Task: estimate the DFT-r2SCAN result for Mo replacing Al in luzonite Ga<sub>0.75</sub>Al<sub>0.25</sub>As in P-43m (chemically ordered alloy).
Answer: nearest-neighbour Mo–As distance, charge state +1 2.48 Å, distance of the Mo atom from the lattice site, charge +1 0.01 Å, nearest-neighbour Mo–As distance, charge state -1 2.44 Å and distance of the Mo atom from the lattice site, charge -1 0.01 Å